{"compound": "K₃TcN₃", "space_group": "P2₁/c, no. 14", "system": "Hᵢ", "method": "the study of a defect (r2SCAN, against HSE06's band edges)", "ΔE_form(H_i, q = +1) at the VBM [eV]": -0.08, "defect formation enthalpy at mid-gap EF under the growth conditions most favourable to the defect [eV]": 1.09}
{"compound": "BiRhTe", "space_group": "P2₁3, no. 198", "system": "Hᵢ", "method": "r2SCAN+rVV10, against HSE06's band edges", "ΔE_form(H_i, q = +1) at the VBM [eV]": 0.78}
{"compound": "Ag₃SbSe₄", "space_group": "I4̄2m, no. 121", "system": "Hᵢ", "method": "r2SCAN, against HSE06's band edges", "ΔE_form(H_i, q = +1) at the VBM [eV]": 0.74}
{"compound": "Ag2CuAsO4", "space_group": "P1", "system": "interstitial H", "method": "r2SCAN, against HSE06's band edges", "ΔE_form(H_i, q = +1) at the VBM [eV]": -0.05}
{"compound": "Cu₂ZnSnS₄", "space_group": "I4̄2m, no. 121", "system": "Hᵢ", "method": "r2SCAN, against HSE06's band edges", "ΔE_form(H_i, q = +1) at the VBM [eV]": 0.97}
{"compound": "Cs2Te5", "space_group": "C2/m", "system": "interstitial H", "method": "r2SCAN, against HSE06's band edges", "ΔE_form(H_i, q = +1) at the VBM [eV]": 1.00}
{"compound": "Ag₂HgGeTe₂Se₂", "space_group": "C2, no. 5", "system": "Hᵢ", "method": "r2SCAN+rVV10, against HSE06's band edges", "ΔE_form(H_i, q = +1) at the VBM [eV]": 0.91}
{"compound": "Ag2CdSnS4", "space_group": "Pm", "system": "interstitial H", "method": "r2SCAN+rVV10, against HSE06's band edges", "ΔE_form(H_i, q = +1) at the VBM [eV]": 0.10}
{"compound": "In4SnSe4", "space_group": "Pa-3", "system": "interstitial H", "method": "r2SCAN, against HSE06's band edges", "ΔE_form(H_i, q = +1) at the VBM [eV]": 0.24}
{"compound": "Hg2CdTe2S", "space_group": "Cmc21", "system": "interstitial H", "method": "r2SCAN+rVV10, against HSE06's band edges", "ΔE_form(H_i, q = +1) at the VBM [eV]": 0.57}
{"compound": "MgHg₄Se₅", "space_group": "I4̄m2, no. 119", "system": "Hᵢ", "method": "r2SCAN+rVV10, against HSE06's band edges", "ΔE_form(H_i, q = +1) at the VBM [eV]": 0.56}
{"compound": "MgHg2Cd2Se5", "space_group": "I-4m2", "system": "interstitial H", "method": "r2SCAN+rVV10, against HSE06's band edges", "ΔE_form(H_i, q = +1) at the VBM [eV]": 0.47}
{"compound": "YSc₂N₃", "space_group": "P3̄m1, no. 164", "system": "Hᵢ", "method": "r2SCAN, against HSE06's band edges", "ΔE_form(H_i, q = +1) at the VBM [eV]": 0.23}
{"compound": "Hg4BeSe5", "space_group": "I-4", "system": "interstitial H", "method": "r2SCAN+rVV10, against HSE06's band edges", "ΔE_form(H_i, q = +1) at the VBM [eV]": 0.62}
{"compound": "AgHg₂AlSe₄", "space_group": "I4̄2m, no. 121", "system": "Hᵢ", "method": "r2SCAN+rVV10, against HSE06's band edges", "ΔE_form(H_i, q = +1) at the VBM [eV]": 0.44}
{"compound": "ScTeBr", "space_group": "Pmmn, no. 59", "system": "Hᵢ", "method": "r2SCAN+rVV10, against HSE06's band edges", "ΔE_form(H_i, q = +1) at the VBM [eV]": 1.29}
{"compound": "Hg5SeS4", "space_group": "P3m1", "system": "interstitial H", "method": "r2SCAN+rVV10, against HSE06's band edges", "ΔE_form(H_i, q = +1) at the VBM [eV]": 0.36}
{"compound": "Ge2TeSe", "space_group": "Pm", "system": "interstitial H", "method": "r2SCAN+rVV10, against HSE06's band edges", "ΔE_form(H_i, q = +1) at the VBM [eV]": 1.88}